{"compound": "reaction Ru(CH3C(CH2)CHC(CH2)CH2)(EtCp)* → Ru(EtCp)* + CH3C(CH2)CHC(CH2)CH2* on Ru(10-15)", "method": "RPBE//rev-vdW-DF2", "activation barrier relative to the adsorbed reactant [eV]": 0.15}
{"compound": "reaction P2* → 2 P* on Ni-terminated δ-Ni2Si(100) (axes b < a < c)", "method": "r²SCAN+rVV10//rev-vdW-DF2", "remark": "the same calculation in rev-vdW-DF2 missed its lab check; the saddle has no imaginary mode on a rigid slab; the barrier may be too low, as DFT didn't follow the whole path", "activation barrier relative to the adsorbed reactant [eV]": 0.26}
{"compound": "CH₃OH* → CH₃O* + H* on the Si-terminated TaSi₂(10-12) surface", "method": "rev-vdW-DF2", "remark": "this method missed its lab check; the surface itself rearranges", "activation barrier relative to the adsorbed reactant [eV]": 0.49, "energy of the activated complex relative to the reactant in the gas phase [eV]": -0.10}
{"compound": "the reaction CH3C(O)2CHC(CH3)O* → CH3C(O)2CHC(CH2)O* + H* on Rh(211)", "method": "optB88-vdW//rev-vdW-DF2", "remark": "the same calculation in rev-vdW-DF2 missed its lab check", "activation barrier relative to the adsorbed reactant [eV]": 0.40}